Relaxed structures from a DFT study of interstitial O near the interface of Si4O5N2 on Si(001)

They can include metastable forms and reference structures, such as a clean host or a free molecule. Learned potentials proposed many of the starting structures, and made any amorphous part.

A periodic cell (H6N22O55Si154, charge -2), relaxed in HSE06:
237
Lattice="11.5491 0 0 0 11.5491 0 -0.5436 -0.5228 28.8671" pbc="T T T"
O 10.888 7.269 0.136
O 0.379 11.345 0.318
O 3.287 11.311 0.336
Si 10.286 11.404 0.511
Si 9.284 3.819 0.564
O 5.124 6.02 0.606
Si 4.929 11.236 0.618
Si 2.178 3.554 0.651
Si 4.558 7.532 0.664
Si 5.159 3.277 0.819
Si 9.453 7.439 0.98
Si 2.261 7.578 1.037
Si 1.832 11.344 1.131
Si 9.557 1.778 1.823
O 5.546 8.067 1.842
Si 5.449 5.225 2.043
Si 1.791 5.513 2.04
Si 9.55 9.563 1.967
Si 5.472 1.449 2.126
Si 1.834 1.823 2.237
Si 9.37 5.508 2.214
Si 5.526 9.657 2.288
Si 1.809 9.418 2.392
Si 7.573 1.712 3.264
Si 11.35 1.853 3.42
Si 7.383 5.59 3.415
Si 11.391 5.551 3.431
Si 7.611 9.642 3.392
Si 3.642 5.554 3.522
Si 11.331 9.447 3.526
Si 3.695 1.717 3.635
Si 3.686 9.563 3.745
Si 7.495 3.639 4.74
Si 7.496 7.598 4.706
Si 7.581 -0.074 4.821
Si 11.353 7.49 4.82
Si 11.361 11.443 4.792
Si 3.701 3.677 4.925
Si 11.375 3.697 4.867
Si 3.698 7.511 4.882
Si 3.643 11.444 5.06
Si 9.405 7.527 6.143
Si 9.475 -0.11 6.2
Si 1.747 3.68 6.244
Si 5.646 3.666 6.227
Si 9.413 3.693 6.173
Si 1.736 7.532 6.193
Si 5.643 7.552 6.191
Si 5.66 11.423 6.23
Si 1.668 11.432 6.261
Si 9.424 5.627 7.548
Si 1.715 9.473 7.543
Si 9.448 9.475 7.52
Si 1.731 1.778 7.622
Si 5.633 1.762 7.607
Si 9.458 1.786 7.583
Si 1.754 5.628 7.584
Si 5.653 5.625 7.56
Si 5.624 9.479 7.561
Si 3.687 1.754 8.936
Si 3.705 5.636 8.927
Si 11.365 5.636 8.929
Si 3.656 9.494 8.882
Si 7.544 9.489 8.924
Si 11.366 9.486 8.913
Si 7.544 1.76 8.961
Si 11.373 1.779 8.969
Si 7.54 5.634 8.956
Si -0.153 -0.161 10.326
Si 3.673 -0.17 10.299
Si 7.532 -0.161 10.338
Si -0.151 3.703 10.294
Si 3.698 3.681 10.273
Si 7.531 3.691 10.285
Si -0.152 7.589 10.282
Si 3.672 7.599 10.27
Si 7.535 7.582 10.295
Si 1.785 3.675 11.65
Si 5.612 3.712 11.643
Si 9.461 3.67 11.607
Si 5.592 7.649 11.635
Si 9.478 7.613 11.628
Si 1.784 -0.179 11.714
Si 5.575 -0.164 11.688
Si 9.474 -0.148 11.691
Si 1.764 7.546 11.677
Si 9.506 5.629 12.853
Si 5.478 5.699 12.898
Si 5.575 1.779 13.013
Si 9.475 1.79 13.037
Si 1.839 5.585 13.003
Si 1.782 1.766 13.065
Si 1.84 9.447 13.109
Si 5.619 9.514 13.141
Si 9.469 9.496 13.08
Si 7.514 5.806 14.01
Si -0.17 5.459 14.247
Si 7.513 1.772 14.35
Si -0.16 1.724 14.432
Si 3.695 5.907 14.434
Si -0.13 9.407 14.405
Si 3.705 1.86 14.455
Si 7.579 9.642 14.519
Si 3.735 9.474 14.585
Si 7.328 3.902 15.272
Si -0.065 7.362 15.567
Si 7.544 7.554 15.581
Si 3.613 3.898 15.678
Si -0.157 -0.232 15.785
Si 3.786 -0.052 15.818
Si -0.244 3.631 15.828
Si 7.664 0.047 16.014
Si 3.754 8.06 16.534
Si 9.067 3.86 16.733
Si 5.601 4.498 16.775
Si 9.511 7.07 16.767
Si 5.76 6.847 16.934
Si 1.773 0.194 16.985
H 1.665 1.692 16.984
Si 1.744 6.89 17.012
Si 1.739 4.385 17.056
Si 5.665 0.025 17.303
Si 9.698 -0.055 17.449
N 9.312 5.419 17.403
O 3.667 9.211 17.727
O 8.283 2.781 17.766
O 6.055 4.023 18.32
O 5.725 10.288 18.284
N 5.624 1.433 18.382
N 9.791 7.606 18.41
O 1.325 7.675 18.403
O 9.495 10.202 18.413
O 10.219 1.098 18.524
O 1.984 3.693 18.538
O 6.36 6.933 18.471
Si 6.872 2.647 18.595
Si 9.712 5.985 18.944
Si 4.359 9.738 19.225
Si 1.85 -0.113 19.305
Si 9.4 8.92 19.399
N 3.566 -0.189 19.475
O 11.116 5.388 19.482
Si 4.522 1.219 19.725
Si 1.802 8.297 19.817
N 1.034 1.448 19.916
Si 7.163 7.039 19.858
Si 10.865 1.297 20.017
Si 1.915 2.986 20
O 3.362 8.555 20.004
N 7.835 8.622 19.99
N 1.148 9.969 20.02
O 7.38 2.313 20.093
N 8.492 5.888 20.119
N 3.466 2.437 20.534
O 5.384 9.59 20.578
O 7.539 -0.349 20.767
Si 0.418 5.637 20.842
O 1.271 7.048 20.829
O 10.361 9.021 20.754
O 10.588 -0.013 20.913
O 10.138 2.47 20.891
H 6.164 6.808 20.906
Si 6.929 9.701 20.94
O 1.31 4.231 20.972
Si -0.111 10.188 21.145
Si 7.024 1.132 21.175
N 5.351 1.079 21.292
Si 8.979 5.591 21.722
Si 3.865 1.524 22.008
N 10.704 5.791 22.048
H 2.904 0.417 22.054
Si 9.214 2.621 22.234
O 8.581 4.104 22.222
O 7.968 1.594 22.413
O 7.197 9.217 22.509
O 8.061 6.63 22.575
O 0.515 10.351 22.657
Si 7.168 7.79 23.253
O 5.593 7.361 23.367
O 3.931 1.985 23.587
O 10.115 2.402 23.56
H 1.316 4.819 23.687
Si 10.919 6.128 23.711
O 10.759 7.716 24.069
Si 0.981 10.865 24.134
H 7.026 4.399 24.321
N 0.82 5.435 24.315
O 3.192 8.055 24.345
O 2.48 -0.084 24.37
O 9.619 5.515 24.48
O 0.022 0.519 24.62
Si 4.674 7.486 24.681
Si 3.563 1.022 24.871
Si 10.459 1.637 24.927
N 7.784 7.751 24.875
N 0.852 9.459 25.111
N 7.077 4.951 25.165
Si 8.343 6.099 25.285
Si 10.88 8.73 25.328
O 4.883 0.25 25.412
O 4.57 6.015 25.399
Si 2.163 8.473 25.542
O 9.758 9.882 25.454
O 9.195 0.894 25.623
N 5.34 8.608 25.81
O 10.989 2.744 25.974
Si 1.315 5.528 25.957
Si 7.022 8.823 26.001
N 7.244 10.544 26.024
O 3.032 1.955 26.09
Si 5.713 5.138 26.171
O 1.783 7.051 26.226
Si 8.876 10.991 26.254
O 2.446 4.454 26.397
Si 5.896 -0.096 26.642
O 10.874 7.892 26.708
O 2.924 9.346 26.659
N 5.078 3.666 26.797
N 8.835 6.17 26.915
Si 3.384 3.274 26.994
N -0.034 5.231 26.991
Si 4.423 9.085 27.166
O 6.441 1.283 27.3
Si -0.43 3.592 27.332
O 6.275 6.013 27.43
Si 10.427 6.494 27.398
O 7.415 8.373 27.521
Si 6.045 2.737 27.929
Si 7.604 6.799 27.926
N 5.066 10.524 27.872
O 9.199 10.985 27.851
O 0.676 2.835 28.223
O 4.354 7.888 28.234
O 9.839 3.567 28.284
O 7.395 3.405 28.508
H 1.191 7.282 28.55
N 3.161 2.971 28.711

A periodic cell (H6N22O55Si154, charge +1, net moment 1 μB), relaxed in HSE06:
237
Lattice="11.5491 0 0 0 11.5491 0 -0.5436 -0.5228 28.8671" pbc="T T T"
O 10.893 7.287 0.178
O 0.371 11.356 0.333
O 3.286 11.329 0.354
Si 10.278 11.423 0.511
Si 2.186 3.555 0.641
Si 9.278 3.841 0.593
O 5.139 6.029 0.621
Si 4.928 11.253 0.624
Si 4.563 7.537 0.679
Si 5.182 3.29 0.822
Si 9.447 7.446 1
Si 2.26 7.584 1.032
Si 1.825 11.355 1.132
Si 9.544 1.79 1.834
O 5.533 8.077 1.872
Si 1.776 5.519 2.034
Si 9.528 9.579 1.968
Si 5.472 1.463 2.139
Si 5.451 5.235 2.055
Si 1.82 1.837 2.242
Si 9.347 5.523 2.244
Si 5.511 9.667 2.306
Si 1.795 9.419 2.392
Si 7.566 1.723 3.27
Si 11.338 1.867 3.418
Si 7.367 5.609 3.435
Si 11.381 5.559 3.427
Si 7.598 9.663 3.397
Si 3.624 5.557 3.512
Si 11.312 9.467 3.517
Si 3.683 1.728 3.627
Si 3.66 9.575 3.748
Si 7.479 3.652 4.74
Si 7.479 7.622 4.707
Si 7.567 -0.058 4.827
Si 11.34 7.503 4.809
Si 11.346 11.455 4.79
Si 3.681 3.686 4.922
Si 11.36 3.711 4.867
Si 3.678 7.515 4.874
Si 3.624 11.455 5.06
Si 9.389 7.545 6.127
Si 5.642 -0.111 6.222
Si 9.459 -0.094 6.196
Si 1.729 3.689 6.236
Si 5.627 3.675 6.213
Si 9.397 3.706 6.161
Si 1.716 7.545 6.181
Si 5.62 7.571 6.176
Si 1.647 -0.102 6.257
Si 5.624 5.639 7.53
Si 9.406 5.641 7.524
Si 1.697 9.484 7.532
Si 5.599 9.492 7.545
Si 9.431 9.488 7.502
Si 1.709 1.792 7.615
Si 5.609 1.777 7.594
Si 9.439 1.806 7.571
Si 1.73 5.638 7.568
Si 3.665 1.767 8.918
Si 7.521 1.774 8.938
Si 11.338 5.649 8.907
Si 3.685 5.65 8.897
Si 7.513 5.651 8.913
Si 3.636 9.509 8.864
Si 7.521 9.502 8.896
Si 11.341 9.499 8.893
Si 11.347 1.794 8.954
Si 3.673 3.701 10.242
Si 7.5 3.717 10.242
Si 3.649 7.606 10.237
Si 3.649 -0.155 10.275
Si -0.186 -0.149 10.298
Si 7.509 -0.148 10.304
Si -0.187 3.72 10.275
Si -0.185 7.598 10.254
Si 7.513 7.588 10.251
Si 1.761 3.694 11.611
Si 5.588 3.716 11.607
Si 9.412 3.689 11.578
Si 1.737 7.574 11.634
Si 9.441 7.616 11.595
Si 5.574 7.667 11.588
Si 1.751 -0.155 11.671
Si 5.555 -0.15 11.653
Si 9.44 -0.142 11.661
Si 9.475 5.641 12.83
Si 5.517 5.714 12.841
Si 1.737 1.788 13.015
Si 5.565 1.788 12.981
Si 9.398 1.804 12.988
Si 1.746 5.613 12.952
Si 9.425 9.493 13.037
Si 1.797 9.472 13.055
Si 5.615 9.521 13.088
Si 7.504 5.789 14.026
Si -0.218 5.482 14.25
Si -0.23 1.791 14.34
Si 3.675 5.701 14.315
Si -0.176 9.418 14.346
Si 7.471 1.737 14.367
Si 3.674 1.861 14.386
Si 3.713 9.453 14.497
Si 7.551 9.626 14.502
Si 7.323 3.874 15.268
Si -0.258 -0.168 15.627
Si -0.12 7.396 15.551
Si 7.527 7.547 15.58
Si 3.789 -0.075 15.718
Si 3.598 3.829 15.738
Si -0.275 3.643 15.806
Si 3.72 7.489 15.893
Si 7.631 -0.012 16.044
Si 1.722 0.266 16.691
Si 9.057 3.861 16.741
Si 5.619 4.449 16.784
Si 9.481 7.07 16.777
Si 5.781 6.802 16.947
H 1.729 1.732 16.974
Si 1.673 6.903 16.993
Si 1.69 4.371 17.08
Si 5.576 -0.038 17.297
N 9.299 5.418 17.419
Si 9.729 -0.038 17.452
O 8.287 2.745 17.745
O 1.434 11.016 18.086
O 5.339 10.109 18.169
O 6.032 3.933 18.318
O 1.371 7.81 18.331
N 5.642 1.329 18.422
N 9.772 7.621 18.404
O 9.536 10.214 18.407
O 10.268 1.117 18.511
O 1.938 3.66 18.548
O 6.307 6.964 18.495
Si 6.895 2.584 18.591
Si 9.713 6.003 18.957
Si 9.41 8.938 19.4
O 11.138 5.442 19.481
Si 4.44 9.916 19.535
Si 1.857 -0.163 19.604
N 3.574 -0.127 19.618
O 3.447 8.633 19.566
Si 4.543 1.298 19.795
Si 1.851 8.321 19.794
Si 7.16 7.073 19.875
Si 10.889 1.267 20.025
N 1.073 1.422 19.988
Si 1.92 2.991 20.036
N 7.818 8.679 19.98
O 7.406 2.302 20.088
N 8.496 5.93 20.133
N 1.294 9.889 20.363
N 3.488 2.498 20.57
O 1.414 7.018 20.746
O 7.573 -0.309 20.814
O 10.621 -0.083 20.847
Si 0.454 5.659 20.845
O 10.375 8.985 20.755
O 5.437 9.699 20.783
O 10.166 2.429 20.901
H 6.16 6.868 20.926
O 1.306 4.234 20.979
Si 7.034 9.735 21.056
Si 7.057 1.177 21.226
N 5.379 1.152 21.339
Si -0.127 10.134 21.278
Si 9.02 5.632 21.739
N 10.753 5.862 22.048
H 2.925 0.493 22.093
Si 3.894 1.596 22.075
O 8.665 4.128 22.205
Si 9.274 2.638 22.262
O 7.997 1.648 22.449
O 8.076 6.653 22.574
O 7.324 9.237 22.582
O 0.354 10.421 22.805
Si 7.214 7.795 23.313
O 5.622 7.434 23.372
O 3.951 2.028 23.645
O 10.181 2.396 23.569
Si 10.954 6.159 23.736
H 1.255 4.729 23.759
O 10.802 7.74 24.103
Si 0.96 10.912 24.247
N 0.847 5.452 24.334
O 2.48 -0.054 24.371
H 7.075 4.362 24.353
O 3.212 8.085 24.361
O 9.636 5.535 24.464
Si 4.695 7.508 24.696
O 0.062 0.584 24.788
Si 3.566 1.034 24.914
N 7.814 7.74 24.921
Si 10.449 1.675 24.985
N 7.106 4.944 25.177
N 0.869 9.485 25.179
Si 8.374 6.084 25.318
O 4.884 0.247 25.431
O 4.601 6.021 25.375
Si 10.897 8.751 25.373
O 9.773 9.906 25.466
O 9.164 0.914 25.609
Si 2.187 8.495 25.57
N 5.363 8.608 25.838
O 10.891 2.823 26.017
Si 1.336 5.547 25.983
Si 7.044 8.822 26.037
N 7.251 10.543 26.038
O 3.033 1.958 26.129
Si 5.73 5.142 26.168
O 1.798 7.071 26.239
Si 8.877 11.011 26.257
O 2.466 4.471 26.409
Si 5.906 -0.093 26.657
O 2.952 9.362 26.685
N 5.091 3.674 26.802
O 10.871 7.916 26.75
N 8.862 6.156 26.946
Si 3.398 3.289 27.009
N -0.003 5.261 27.035
Si 4.447 9.088 27.19
O 6.45 1.288 27.307
Si -0.424 3.633 27.378
O 6.287 6.021 27.427
Si 10.446 6.512 27.44
O 7.442 8.374 27.553
Si 6.068 2.747 27.924
Si 7.617 6.792 27.941
N 5.083 10.531 27.897
O 9.202 11.023 27.853
O 0.709 2.83 28.196
O 4.374 7.895 28.259
O 9.906 3.635 28.408
O 7.434 3.409 28.479
H 1.196 7.301 28.545
N 3.18 2.987 28.731

A periodic cell (H12N44O109Si308), relaxed in HSE06:
473
Lattice="11.5491 11.5491 0 -11.5491 11.5491 0 -0.5436 -0.5228 28.8671" pbc="T T T"
O -0.642 7.265 0.17
O -0.638 18.85 0.171
O -8.252 11.319 0.346
O 3.301 11.322 0.347
O -11.163 11.354 0.329
O 0.387 11.352 0.327
Si -1.254 11.417 0.523
Si 10.295 11.419 0.521
Si -2.252 3.825 0.575
O 5.154 6.028 0.622
Si -6.611 11.246 0.634
Si 4.941 11.247 0.637
Si -2.254 15.388 0.602
O 5.146 17.578 0.615
Si 2.204 3.561 0.665
Si -6.981 7.536 0.68
Si 4.576 7.536 0.684
Si 2.188 15.108 0.652
Si -6.356 14.841 0.835
Si 5.18 14.837 0.832
Si -2.083 7.44 1.006
Si 2.275 7.584 1.041
Si -2.081 18.999 1.006
Si 2.269 19.133 1.043
Si -9.709 11.351 1.138
Si 1.841 11.351 1.136
Si -1.988 13.335 1.836
Si 9.561 13.335 1.832
O -5.996 8.074 1.859
O 5.547 8.072 1.875
Si 1.796 5.521 2.041
Si -1.997 9.572 1.972
Si 9.549 9.578 1.975
Si 1.785 17.068 2.036
Si -6.067 13.007 2.138
Si 5.481 13.008 2.14
Si -6.083 16.786 2.062
Si 5.462 16.784 2.053
Si -2.173 5.509 2.23
Si -9.707 13.378 2.244
Si 1.836 13.379 2.237
Si -2.186 17.073 2.246
Si -6.019 9.664 2.3
Si 5.528 9.665 2.306
Si 1.814 9.424 2.393
Si 1.811 20.972 2.395
Si -3.971 13.269 3.272
Si 7.579 13.27 3.271
Si -0.192 1.861 3.421
Si -4.16 5.599 3.424
Si -0.15 5.556 3.434
Si -3.935 9.651 3.396
Si 7.613 9.655 3.4
Si -0.193 13.409 3.424
Si -0.156 17.108 3.436
Si -4.167 17.158 3.44
Si 3.644 5.561 3.523
Si -0.213 9.454 3.525
Si 3.639 17.108 3.515
Si -0.215 21.005 3.526
Si -7.85 13.273 3.639
Si 3.694 13.275 3.635
Si -7.865 9.568 3.749
Si 3.682 9.571 3.752
Si -4.053 7.608 4.706
Si 7.492 7.617 4.716
Si -4.056 15.197 4.743
Si 7.495 15.196 4.741
Si -0.196 7.496 4.816
Si -0.188 11.448 4.79
Si -3.97 11.483 4.824
Si 7.58 11.486 4.826
Si 11.362 11.45 4.79
Si -0.198 19.048 4.818
Si -0.173 3.703 4.867
Si 3.692 7.518 4.881
Si -7.852 15.233 4.924
Si 3.695 15.234 4.92
Si -0.175 15.253 4.867
Si 3.693 19.063 4.877
Si -7.91 11.45 5.059
Si 3.637 11.454 5.059
Si -2.145 7.533 6.135
Si -2.146 19.085 6.139
Si -2.137 3.7 6.165
Si 1.744 3.682 6.241
Si 1.731 7.534 6.19
Si -5.912 7.557 6.181
Si 5.633 7.564 6.188
Si -5.895 11.428 6.224
Si -2.076 11.445 6.194
Si 5.655 11.431 6.225
Si 9.476 11.447 6.196
Si -5.908 15.222 6.22
Si -2.138 15.249 6.166
Si 1.744 15.234 6.239
Si 5.641 15.221 6.216
Si 1.732 19.087 6.188
Si -9.884 11.438 6.259
Si 1.663 11.438 6.258
Si -5.903 5.629 7.545
Si -2.129 5.631 7.536
Si -5.935 9.482 7.549
Si -2.108 9.479 7.507
Si 1.707 9.477 7.535
Si 9.444 9.482 7.51
Si -5.908 17.182 7.545
Si -2.133 17.181 7.536
Si 1.708 21.027 7.537
Si 1.721 1.783 7.619
Si 1.743 5.628 7.578
Si 5.615 9.488 7.553
Si -5.929 13.317 7.595
Si -2.101 13.344 7.573
Si 1.721 13.333 7.614
Si 5.626 13.32 7.596
Si 9.454 13.344 7.574
Si 1.744 17.182 7.575
Si -4.017 5.633 8.935
Si -0.196 5.634 8.921
Si 3.697 5.635 8.912
Si -7.901 9.501 8.869
Si -4.015 9.492 8.903
Si -0.195 9.488 8.897
Si 3.647 9.5 8.867
Si 7.538 9.496 8.906
Si -7.873 13.306 8.925
Si -4.02 13.313 8.941
Si 3.679 13.307 8.916
Si 7.538 13.313 8.945
Si -4.023 17.19 8.933
Si -0.197 17.191 8.916
Si 3.699 17.191 8.906
Si -0.192 21.041 8.902
Si -0.187 1.785 8.962
Si -0.19 13.334 8.954
Si -7.889 7.602 10.249
Si 3.661 7.598 10.244
Si 3.69 15.237 10.245
Si -0.174 -0.157 10.312
Si -4.016 3.694 10.267
Si -0.173 3.703 10.295
Si -4.025 7.58 10.265
Si -0.176 7.589 10.263
Si 7.533 7.586 10.27
Si -7.89 11.384 10.284
Si -4.032 11.391 10.312
Si -0.179 11.392 10.302
Si 3.661 11.386 10.277
Si 7.527 11.393 10.318
Si -7.867 15.232 10.261
Si -4.046 15.249 10.255
Si -0.178 15.257 10.279
Si -0.175 19.143 10.267
Si -2.106 3.656 11.619
Si 1.771 3.669 11.637
Si -2.096 7.602 11.605
Si 1.748 7.561 11.639
Si -5.967 7.666 11.602
Si 5.586 7.659 11.594
Si -5.955 15.244 11.628
Si -2.129 15.223 11.577
Si 1.774 15.227 11.61
Si 5.608 15.249 11.606
Si 1.747 19.117 11.646
Si -2.088 19.167 11.619
Si -9.786 11.384 11.685
Si -5.985 11.394 11.662
Si -2.1 11.398 11.666
Si 1.762 11.384 11.67
Si 5.568 11.391 11.655
Si 9.458 11.401 11.682
Si -2.057 5.627 12.844
Si -6.008 5.7 12.836
Si 5.531 5.705 12.847
Si -2.07 17.175 12.826
Si 1.758 5.6 12.963
Si -2.117 9.484 13.043
Si -5.989 13.316 13.014
Si -2.143 13.344 12.995
Si 1.748 13.325 13.019
Si 5.581 13.326 12.986
Si 1.758 17.146 12.951
Si -2.101 1.77 13.052
Si 1.748 1.763 13.055
Si -9.745 9.466 13.075
Si -5.931 9.526 13.108
Si 1.805 9.463 13.057
Si 5.625 9.515 13.093
Si 9.451 9.5 13.072
Si -4.03 5.78 14.027
Si -4.033 17.33 14.026
Si -0.214 17.003 14.231
Si -0.202 5.466 14.261
Si 3.69 5.691 14.316
Si -0.166 9.408 14.344
Si -0.222 13.324 14.339
Si 3.697 17.227 14.296
Si -0.179 1.723 14.436
Si -4.068 13.281 14.371
Si 7.484 13.282 14.373
Si -7.878 13.374 14.434
Si 3.689 13.395 14.383
Si -0.149 20.973 14.395
Si 3.722 9.447 14.497
Si -7.835 9.46 14.521
Si -3.989 9.624 14.508
Si 7.557 9.623 14.508
Si -4.214 3.869 15.276
Si -4.222 15.417 15.272
Si -0.118 18.915 15.524
Si -0.112 7.39 15.553
Si -4.013 7.542 15.58
Si -0.252 11.367 15.631
Si -4.013 19.091 15.58
Si 3.6 3.823 15.746
Si 3.793 11.466 15.723
Si 3.609 15.364 15.732
Si -0.261 3.629 15.831
Si -11.728 11.323 15.799
Si -7.809 11.454 15.805
Si -0.273 15.176 15.803
Si -7.806 7.468 15.864
Si 3.731 7.485 15.892
Si 7.622 11.537 16.049
Si -3.911 11.537 16.052
Si -2.48 3.863 16.745
Si 1.725 11.812 16.688
Si -2.485 15.408 16.734
Si -2.061 7.076 16.774
Si -5.928 15.997 16.785
Si 5.623 15.992 16.782
Si -2.057 18.619 16.768
Si -5.759 6.793 16.94
Si 5.789 6.799 16.943
Si 1.697 18.411 16.918
Si 1.684 6.912 16.989
Si -9.795 11.737 17.012
H -9.815 13.236 17.015
H 1.731 13.279 16.962
Si 1.698 4.391 17.076
Si 1.696 15.899 17.057
Si -5.964 11.51 17.302
Si 5.576 11.512 17.3
N -2.246 5.424 17.421
Si -1.821 11.513 17.45
N -2.251 16.968 17.413
Si 9.685 11.506 17.466
O -3.256 2.751 17.756
O -3.25 14.298 17.752
O 1.435 11.03 18.094
O -6.186 10.114 18.196
O 5.343 10.114 18.184
O 1.397 19.37 18.224
O 1.378 7.817 18.332
O -5.506 15.493 18.325
O 6.033 15.485 18.325
N -1.78 7.631 18.408
O -2.02 10.226 18.422
O 9.484 10.221 18.436
N -5.898 12.891 18.42
N 5.642 12.883 18.426
N -1.775 19.173 18.403
O -1.31 1.106 18.532
O -5.245 6.968 18.494
O 6.311 6.97 18.495
O -1.272 12.668 18.512
O 1.95 15.211 18.54
O 1.974 3.71 18.553
Si -4.646 14.142 18.59
Si 6.897 14.137 18.592
Si -1.842 17.551 18.947
Si -1.837 6.012 18.956
Si -9.696 11.487 19.347
Si -2.145 8.945 19.405
Si -2.148 20.48 19.407
O -0.411 5.454 19.483
Si -7.113 9.94 19.542
Si 4.441 9.924 19.544
O -0.414 16.991 19.467
O 3.447 8.642 19.579
O -8.119 8.663 19.557
N -7.983 11.442 19.603
Si 1.858 11.399 19.61
N 3.575 11.43 19.628
Si 1.825 19.909 19.678
Si 1.85 8.331 19.794
Si -7.005 12.865 19.785
Si 4.545 12.856 19.797
N 1.049 1.471 19.937
Si -4.393 7.078 19.872
Si -4.393 18.611 19.879
Si -0.675 1.304 20.031
Si 1.92 3.021 20.025
N -3.74 8.685 19.988
N 7.819 8.664 20.008
N -10.346 9.978 20.038
Si -0.657 12.826 20.024
N 1.076 12.989 19.994
Si 1.928 14.561 20.032
N -3.054 5.939 20.131
O 7.407 13.85 20.091
O -4.138 13.859 20.09
N -3.051 17.473 20.13
N 1.292 9.9 20.366
N -8.067 14.06 20.565
N 3.492 14.059 20.574
O 1.374 18.639 20.672
O -1.155 20.565 20.74
Si 0.452 5.672 20.846
O 1.409 7.033 20.751
O -1.179 8.996 20.762
O -6.127 9.709 20.799
O 5.437 9.701 20.794
O -3.984 11.246 20.819
O 7.572 11.239 20.825
Si 0.456 17.245 20.817
O -1.393 2.472 20.903
H 6.154 6.843 20.925
H -5.391 6.867 20.924
O -0.921 11.479 20.856
O 10.622 11.522 20.899
O -1.381 13.986 20.903
O 1.307 4.252 20.984
O 1.33 15.831 20.961
Si -4.526 9.742 21.062
Si 7.034 9.734 21.069
Si -4.496 12.736 21.224
Si 7.056 12.728 21.23
Si -0.081 21.728 21.167
Si -0.127 10.142 21.284
N -6.175 12.711 21.331
N 5.379 12.707 21.343
Si -2.532 5.646 21.737
Si -2.521 17.188 21.735
N -0.799 5.866 22.048
N -0.786 17.43 22.034
H -8.631 12.052 22.082
H 2.921 12.052 22.093
Si -7.663 13.151 22.066
Si 3.894 13.152 22.077
O -2.91 4.149 22.209
O -2.867 15.685 22.212
Si -2.289 2.665 22.264
Si -2.272 14.19 22.265
O -3.556 13.207 22.448
O 7.996 13.206 22.45
O -3.462 6.678 22.57
O 7.32 9.244 22.597
O -4.232 9.251 22.59
O -3.465 18.212 22.565
O -10.991 10.359 22.657
O 0.357 10.423 22.812
Si -4.329 7.808 23.32
Si 7.22 7.797 23.318
O -5.917 7.432 23.374
O 5.63 7.427 23.377
O -1.386 2.443 23.575
O -7.589 13.584 23.637
O 3.954 13.58 23.648
O -1.364 13.934 23.57
Si -0.593 6.16 23.736
H 1.265 16.293 23.742
Si -0.589 17.716 23.726
H 1.245 4.719 23.752
O -0.74 7.743 24.098
O -0.753 19.295 24.093
Si -10.539 10.887 24.15
H -4.48 4.376 24.346
N 0.851 5.451 24.326
O -8.322 8.086 24.344
Si 0.968 10.91 24.255
N 0.852 17.008 24.323
O 3.224 8.08 24.367
O -9.042 11.497 24.363
O 2.489 11.494 24.375
H -4.462 15.916 24.359
O -1.913 5.54 24.464
O -1.907 17.088 24.452
O 0.04 0.539 24.604
Si -6.844 7.508 24.697
Si 4.708 7.508 24.705
O 0.073 12.134 24.796
Si -1.064 1.657 24.945
N -3.729 7.746 24.925
Si -7.962 12.589 24.91
Si 3.574 12.585 24.921
N -3.725 19.294 24.921
Si -1.092 13.222 24.992
N 0.882 21.035 25.121
N -4.443 4.949 25.176
N 0.879 9.48 25.183
N -4.43 16.499 25.182
Si -3.174 6.088 25.322
Si -3.161 17.64 25.319
O -6.943 6.022 25.376
O 4.616 6.024 25.388
Si -0.643 8.745 25.376
O -6.643 11.804 25.424
O 4.895 11.801 25.433
Si -0.639 20.308 25.359
Si -9.353 8.499 25.546
O -1.764 9.902 25.474
O 9.785 9.908 25.464
Si 2.197 8.487 25.576
O -2.374 12.457 25.615
O 9.213 12.462 25.614
N -6.182 8.609 25.84
N 5.377 8.615 25.839
O -0.533 2.757 25.99
Si 1.341 5.535 25.978
Si -4.502 8.823 26.047
Si 7.057 8.831 26.038
N -4.289 10.543 26.045
N 7.267 10.554 26.037
O -0.654 14.377 26.016
Si 1.346 17.099 25.974
O -8.498 13.509 26.128
O 3.038 13.51 26.132
Si -5.816 5.143 26.175
O 1.802 7.06 26.235
Si -5.802 16.692 26.181
O 1.811 18.625 26.218
Si -2.662 11.006 26.27
Si 8.896 11.014 26.265
O 2.476 4.464 26.402
O 2.474 16.02 26.396
O -0.668 7.894 26.742
O -8.596 9.372 26.661
O 2.964 9.353 26.689
Si -5.635 11.457 26.663
Si 5.918 11.461 26.663
O -0.647 19.474 26.738
N -6.443 15.225 26.808
N 5.094 15.225 26.805
N -2.685 6.152 26.946
N -2.666 17.721 26.941
N -0.005 5.235 27.016
Si -8.138 14.838 27.019
Si 3.4 14.841 27.018
N 0.008 16.817 27.025
Si -7.107 9.093 27.189
Si 4.461 9.09 27.198
O -5.091 12.838 27.312
O 6.462 12.846 27.305
Si -0.4 3.595 27.357
O -5.256 6.028 27.426
Si -1.097 6.491 27.435
Si -0.415 15.189 27.381
O -5.238 17.575 27.432
Si -1.082 18.075 27.436
O -4.1 8.372 27.559
O 7.458 8.381 27.552
N -6.464 10.531 27.893
N 5.096 10.533 27.898
O -2.336 11.016 27.861
O 9.217 11.017 27.858
Si -5.47 14.296 27.939
Si 6.065 14.298 27.938
Si -3.91 18.349 27.946
Si -3.924 6.789 27.951
O 0.716 2.833 28.227
O -7.192 7.893 28.249
O 0.717 14.386 28.195
O -1.675 3.564 28.314
O 4.393 7.889 28.257
O -1.637 15.2 28.405
O -4.13 3.421 28.505
O -4.099 14.954 28.482
H 1.21 7.292 28.552
H 1.216 18.848 28.55
N -8.356 14.541 28.734
N 3.181 14.542 28.732
